Simulation summary

[DFT (r2SCAN)] cubic scandia [#206], Ti interstitial defect (Ti_i), at the global minimum of its migration energy profile (remark: the supercell may bias an open shell's anisotropy; not checked against measurements): lowest principal value of the defect elastic dipole, q = +2, Fermi energy at the valence-band maximum (expansion positive) = 11.7 eV, middle principal elastic dipole moment at charge +2, Fermi level at VBM (sign convention: positive expands the crystal) = 11.7 eV, maximum principal elastic dipole, charge +2, E_F − E_VBM = 0 (positive for expansion) = 14.4 eV
[DFT (r2SCAN)] non-crystalline In-Ga oxide of metal composition In:Ga = 1:1, 12 non-hydroxyl O atoms (those within 4 Å of the defect) at interstitial H (charge -1; as a hydroxyl; nearest metals Ga at 2.4 Å, In at 2.7 Å, In at 2.8 Å, Ga at 3.0 Å and Ga at 3.1 Å) (remark: not checked against measurements; a learned potential made the glass; it may ionize in a larger cell; metals trap two of the electrons, and in HSE06 such forms are almost never as stable as charge +1; without the cell's charged background, about 0.2 eV higher per unit of positive charge): mean initial-state ΔE_B(O 1s) relative to the same atoms with no defect = 0.07 eV
[r2SCAN with half a core hole] reduced-density amorphous InGaZnO4 (ρ = 5.53 g cm⁻³), O atom (neighbours Ga at 1.94 Å (which has 5 O), In at 2.08 Å (4 O), In at 2.19 Å (6 O); 3.5 Å from the defect) at an O vacancy (charge 0; the missing O was bonded to 2 In and 2 Ga; nearest metals Ga at 1.7 Å, In at 1.8 Å, In at 2.4 Å, Ga at 2.5 Å and In at 3.3 Å), broadened by 1 eV, energy scale aligned to the experimental peak of ZnO (remark: not checked against measurements; a learned potential made the glass): O K-edge XAS peak cross-section (1st of 3 peaks) = 1.14 Mb, O K-edge absorption cross section at the 2nd of 3 peaks = 0.78 Mb, O K-edge NEXAFS cross section at the 3rd of 3 maxima = 0.52 Mb
[TASK on r2SCAN geometries] InAlP2 (P-4m2) with C on 6.25% of the Al sites (6.8×10²⁰ cm⁻³), ordered alloy, periodic array of neutral dopants, at the undoped r2SCAN lattice, site symmetry m, no spin-orbit coupling (remark: not checked against measurements; another form is close in energy, and other methods may prefer it; one dopant per cell can't show mixed charge states): number of free carriers per dopant atom in the host bands = 0.00
[RPBE] diffusion of the Ni self-interstitial along the coincidence interface of Pnma NiSi(010) with Ta-terminated WC-type TaN(0001), lattices matched 5:19 by surface cells, in-plane rotation 7.4°, TaN lattice strained to fit by 3.5% and -3% (remark: the same calculation in r2SCAN missed its lab check; an idealized interface; the defect's lowest form includes an antisite, and might come apart): defect segregation energy with respect to bulk NiSi (negative = bound) = -1.22 eV
[PBEsol on rescaled r2SCAN geometries] Al3Hf [#139], freestanding (112) thin film (t = 0.23 nm), D0₂₂ (tI8) phase, 1 atomic layer, temperature 300 K, current flowing along [1-10] (remark: not checked against measurements; the relaxation wasn't fully converged; functionals differ widely on its moments): G_ball/W = 1.33 G₀/nm, ballistic conductance per unit area = 0.439 ×10¹⁵ S/m², bulk-normalized ballistic conductance per area = 0.950, σ/σ_bulk in the constant relaxation time approximation with τ = τ_bulk = 0.418
[hybrid DFT (HSE06)] HfZrO4 [Pc], Ag on Hf's site, polar orthorhombic phase, Hf and Zr in alternate (001) planes, charge -2, spin 1/2, about C1 symmetry, nucleus: Hf with 7 O at 2.05 to 2.26 Å, 3.7 Å from the atom with the most spin (remark: hardly checked against measurements for such a metal; the isotropic part lacks core polarization): ¹⁷⁷Hf isotropic hyperfine parameter a_iso = 2.14 MHz, ¹⁷⁷Hf anisotropic hyperfine parameter b (A∥ = a + 2b) = 0.79 MHz
[LAK on r2SCAN geometries] amorphous multicomponent oxide with In, Ga and Zn cations in a mole ratio of 1:1:2, O atom (bonded to 1 In, 1 Ga and 2 Zn; 3.94 Å from the defect) at interstitial H (charge -1; as a hydroxyl; nearest metals Zn at 2.5 Å, Zn at 2.6 Å, Ga at 2.7 Å, In at 2.9 Å and Zn at 3.0 Å) (remark: such values missed their lab check; a learned potential made the glass; metals trap two of the electrons, and in HSE06 such forms are almost never as stable as charge +1; includes a lasting rearrangement of the glass): ¹⁷O quadrupole coupling constant (C_Q) = 2.96 MHz
[r2SCAN+rVV10] hydroxylated α-Al2O3(0001), with 15.3 bridging OH per nm², reaction O-H* + Mn(iPr-amd)2 → O-Mn(iPr-amd)* + HiPr-amd (first ligand exchange; iPr-amd = N,N'-diisopropylacetamidinato), 1.37 nm² cell (remark: crowded by its periodic images): R(H-N) in the transition-state geometry, new bond = 1.22 Å, R(Mn-O) in the transition-state geometry, new bond = 2.18 Å, d(O–H) at the TS (bond cleaved) = 1.33 Å, transition-state interatomic distance of the Mn–N bond broken in the reaction, smaller of two values = 2.17 Å, TS bond length of the longer of the two Mn–N bonds that are cleaved = 2.82 Å, lower bound on the imaginary mode frequency at the first-order saddle point = 737 cm^-1
[r2SCAN+rVV10] (101)-oriented α-cristobalite SiO2 with 4.9 single surface silanol groups per square nanometer, etch step (*NH)2(*O)SiF + H(g) → (*NH)2SiHF + *O• (H• breaking the Si-O back bond, from the Si side; NH in place of two of the site's O neighbours), in-plane cell area of 1.63 nm² (remark: the saddle may be that of another motion): zero-point energy correction to the barrier relative to the adsorbed reactant = 0.13 eV, zero-point energy correction to the TS energy with respect to the isolated reactants = 0.16 eV
[hybrid DFT (HSE06)] threefold-coordinated Si atom with one dangling bond and three C neighbours, near the interface between SiO2 and 4H-SiC(1-100), 0.2 Å into the 4H-SiC from interface 1, total charge 0, reaction: Si• + H2O → Si-OH + H (remark: one path at one site in one model; not checked against measurements): relative energy of the initial state (zero: separated neutral dangling bond and H2O gas molecule) = -0.19 eV, energy of the transition state with respect to the neutral dangling bond plus free H2O = 1.05 eV
[r2SCAN+rVV10] CoCp2 adsorbed on bare Pd(111), non-dissociative adsorption, θ = 0.95 nm⁻² (remark: partly dissociated, with a bond stretched by over 18%): substrate deformation energy E_def,sub = 0.32 eV, deformation energy of the adsorbate = 4.38 eV, adsorbate-slab interaction energy, excluding deformation energies = -6.94 eV, change in nonlocal dispersion energy on adsorption = -1.04 eV